## Zn3CuRh4 (space group I4/mmm)
r²SCAN results
absorption cross section per unit volume of a small sphere in water from 400 to 700 nm: 20 μm²/μm³
absorption cross section per unit volume of a small sphere in water from 700 to 1350 nm: 5.5 μm²/μm³